First-principles data

Calculations on the Ta-terminated rock-salt TaN(111) / CsCl-type RuAl(110) junction (listed from the bottom up, matched at 12:8 surface cells, strained by up to 2.2%, each crystal's close-packed rows turned from the last one's by 8°) with PBEsol (remark: the same calculation in r2SCAN missed its lab check; an idealized interface) yield an adhesion work W<sub>a</sub> of RuAl on underlying TaN of 5.30 J/m².
Calculations on the CsCl-type NiAl(110) / 4 atomic planes of bcc Mo(110) / CsCl-type NiAl(110) junction (listed from the bottom up, matched at 4:6:4 surface cells, strained by up to 2.5%, each crystal's close-packed rows turned from the last one's by 16° then 16°) with RPBE (remark: the same calculation in r2SCAN missed its lab check; an idealized interface) yield a work of adhesion of the interface between Mo and the upper NiAl of 3.15 J/m².
Calculations on the Ta-terminated rock-salt TaN(111) / Si-terminated fluorite CoSi2(111) junction (listed from the bottom up, matched at 13:9 surface cells, strained by up to 0.3%, each crystal's close-packed rows turned from the last one's by 14°) with r²SCAN (remark: this method missed its lab check; an idealized interface) yield an adhesion work W<sub>a</sub> of CoSi<sub>2</sub> on underlying TaN of 4.01 J/m².
With rev-vdW-DF2, we obtain for the coincidence interface of Mo(110) with two sheets of graphene (matched at 16:22 surface cells, rotated by 6.2°, graphene strained by -0.1% and -2.6%) (remark: the same calculation in r2SCAN missed its lab check; an idealized interface; a lower structure may exist) a work of adhesion of 0.89 J/m².
Calculations on the Ru (hcp)/HfN (rock salt, 4 atomic layers)/Ru (hcp) stack in the (0001)/(001)/(0001) orientation (listed from the bottom up, matched at 5:3:5 surface cells, strained by up to 2.3%, each crystal's close-packed rows turned from the last one's by 14° then 14°) with PBEsol (remark: the same calculation in r2SCAN missed its lab check; an idealized interface) yield a work of adhesion between the HfN and the upper Ru of 2.67 J/m².
With RPBE, we obtain for the bcc W(001) / 4 atomic planes of rock-salt TiN(001) / bcc W(001) junction (listed from the bottom up, strained by up to 2.9%, close-packed rows parallel) (remark: the same calculation in r2SCAN missed its lab check; an idealized interface) a work of adhesion between the TiN and the upper W of 4.62 J/m².
With r²SCAN, we obtain for the Ti-terminated rock-salt TiN(111) / C54 TiSi2(001) junction (listed from the bottom up, matched at 7:3 surface cells, strained by up to 2.3%, each crystal's close-packed rows turned from the last one's by 18°, with a the shortest axis and c the longest) (remark: this method missed its lab check; an idealized interface) an adhesion work W<sub>a</sub> of TiSi<sub>2</sub> on underlying TiN of 3.89 J/m².
Calculations on the fcc Cu(001) / Ru-terminated CsCl-type RuAl(001) junction (listed from the bottom up, matched at 13:10 surface cells, strained by up to 1.7%, each crystal's close-packed rows turned from the last one's by 15°) with RPBE (remark: the same calculation in r2SCAN missed its lab check; an idealized interface; a layer is distorted or partly rebuilt; a lower structure may exist) yield a work of adhesion between the lower Cu and the upper RuAl of 2.57 J/m².
Calculations on the W (bcc)/Al (fcc) heterojunction with (110)/(111) interface planes (listed from the bottom up, matched at 14:15 surface cells, strained by up to 1.6%, each crystal's close-packed rows turned from the last one's by 11°) with r²SCAN (remark: this method missed its lab check; an idealized interface) yield a W<sub>ad</sub> of the W/Al interface with W below of 4.05 J/m².
With r²SCAN, we obtain for the fcc Rh(111) / 4 atomic planes of fcc Al(111) / fcc Rh(111) junction (listed from the bottom up, strained by up to 3.2%, close-packed rows parallel, the two leads aligned) (remark: this method missed its lab check; an idealized interface; it has moments that may be an artifact) an interfacial adhesion energy between the Al and the upper Rh of 5.09 J/m².
Calculations on the coincidence interface of IrAl(110) with O-terminated α-quartz SiO2(0001) (matched at 10:6 surface cells, rotated by 0°, SiO2 strained by 1.4% and -0.6%) with r²SCAN (remark: this method missed its lab check; an idealized interface; a lower structure may exist; the partner has distorted; the bare oxygen-rich face may have a lower form) yield a work of adhesion of 5.23 J/m² and a work of separation, with each side retaining its own interfacial atoms of 6.38 J/m².
Calculations on the hcp-Ru(0001)/bcc-Mo(110) interface (listed from the bottom up, matched at 12:11 surface cells, strained by up to 2%, each crystal's close-packed rows turned from the last one's by 14°) with PBEsol (remark: the same calculation in r2SCAN missed its lab check; an idealized interface) yield a W<sub>ad</sub> of the Ru/Mo interface with Ru below of 5.25 J/m².
Calculations on the bcc-Mo(110)/B1-HfN(001)/bcc-Mo(110) trilayer with 4 atomic layers of HfN (listed from the bottom up, matched at 7:5:7 surface cells, strained by up to 1.7%, each crystal's close-packed rows turned from the last one's by 9° then 9°) with r²SCAN (remark: this method missed its lab check; an idealized interface) yield a work of adhesion between the HfN and the upper Mo of 2.67 J/m².
With RPBE, we obtain for the fcc Cu(111) / Pnma Ru2Si(010) junction (listed from the bottom up, matched at 20:3 surface cells, strained by up to 1.8%, each crystal's close-packed rows turned from the last one's by 2°) (remark: the same calculation in r2SCAN missed its lab check; an idealized interface) a work of adhesion between the lower Cu and the upper Ru<sub>2</sub>Si of 2.18 J/m².
With RPBE, we obtain for the Si-terminated fluorite CoSi2(111) / CsCl-type IrAl(110) junction (listed from the bottom up, strained by up to 2.3%, each crystal's close-packed rows turned from the last one's by 9°) (remark: the same calculation in r2SCAN missed its lab check; an idealized interface) an adhesion work W<sub>a</sub> of IrAl on underlying CoSi<sub>2</sub> of 2.12 J/m².
Calculations on the fcc Ir(111) / 4 atomic planes of W2N (fcc metal with ordered N in half of its octahedral holes)(001) / fcc Ir(111) junction (listed from the bottom up, matched at 15:5:15 surface cells, strained by up to 2.8%, each crystal's close-packed rows turned from the last one's by 4° then 4°, the two leads aligned) with r²SCAN (remark: this method missed its lab check; an idealized interface; a layer is distorted or partly rebuilt) yield a work of adhesion between the W<sub>2</sub>N and the upper Ir of 4.62 J/m².
Calculations on the L12 Al3Sc(111) / CsCl-type RhAl(110) junction (listed from the bottom up, matched at 5:12 surface cells, strained by up to 1.5%, each crystal's close-packed rows turned from the last one's by 19°) with r²SCAN (remark: this method missed its lab check; an idealized interface) yield an adhesion work W<sub>a</sub> of RhAl on underlying Al<sub>3</sub>Sc of 2.53 J/m².
Calculations on the bcc Mo(110) / 4 atomic planes of W2N (fcc metal with ordered N in half of its octahedral holes)(001) / bcc Mo(110) junction (listed from the bottom up, matched at 8:3:8 surface cells, strained by up to 2.6%, each crystal's close-packed rows turned from the last one's by 8° then 8°) with r²SCAN (remark: this method missed its lab check; an idealized interface; a layer is distorted or partly rebuilt; a lower structure may exist) yield a work of adhesion between the W<sub>2</sub>N and the upper Mo of 4.86 J/m².
Calculations on the coincidence interface of Cu(111) with Si-terminated 3C-SiC(111) (matched at 13:9 surface cells, rotated by 13.9°, SiC strained by -1.4% and -1.4%) with r2SCAN+rVV10 (remark: the same calculation in r2SCAN missed its lab check; an idealized interface; its electronic or magnetic state is unsure) yield a work of adhesion of 3.83 J/m².
With PBEsol, we obtain for the Al-terminated θ-CuAl2(110) / 3 atomic planes of Ta-terminated rock-salt TaN(111) / Al-terminated θ-CuAl2(110) junction (listed from the bottom up, matched at 3:7:3 surface cells, strained by up to 2.1%, each crystal's close-packed rows turned from the last one's by 17° then 17°) (remark: the same calculation in r2SCAN missed its lab check; an idealized interface; a layer is distorted or partly rebuilt) a work of adhesion of the top CuAl<sub>2</sub> on TaN of 3.28 J/m².
With PBEsol, we obtain for the fcc Rh(111) / 4 atomic planes of bcc W(110) / fcc Rh(111) junction (listed from the bottom up, matched at 6:5:6 surface cells, strained by up to 2.6%, each crystal's close-packed rows turned from the last one's by 19° then 19°, the two leads twinned) (remark: the same calculation in r2SCAN missed its lab check; an idealized interface) an interfacial adhesion energy between the W and the upper Rh of 5.50 J/m².
Calculations on the coincidence interface of NiAl(110) with bcc Ta(110) (matched at 2:3 surface cells, rotated by 0°, Ta strained by 0.1% and 0.1%) with r2SCAN+rVV10 (remark: the same calculation in r2SCAN missed its lab check; an idealized interface) yield a work of adhesion of 4.36 J/m² and a work of separation, with each side retaining its own interfacial atoms of 4.36 J/m².
Calculations on the coincidence interface of Cu(111) with N-terminated WC-type TaN(0001) (matched at 4:3 surface cells, rotated by 30°, TaN strained by -0.6% and -0.6%) with r2SCAN+rVV10 (remark: the same calculation in r2SCAN missed its lab check; an idealized interface; the parted face is only metastable) yield a work of adhesion of 3.08 J/m².
Calculations on the Al-terminated θ-CuAl2(110) / 4 atomic planes of bcc Mo(110) / Al-terminated θ-CuAl2(110) junction (listed from the bottom up, matched at 5:15:5 surface cells, strained by up to 3.6%, each crystal's close-packed rows turned from the last one's by 2° then 2°) with r²SCAN (remark: this method missed its lab check; an idealized interface) yield a work of adhesion of the interface between Mo and the upper CuAl<sub>2</sub> of 3.12 J/m².